Formula  Symmetry  Method  Density [g/cm³]  Energy above competing phases [meV/atom]  Cohesive energy [eV/atom]  States at Fermi level [per eV per atom]
PaAsO  P4/nmm  r2SCAN meta-GGA  10.33  12  6.46  0.22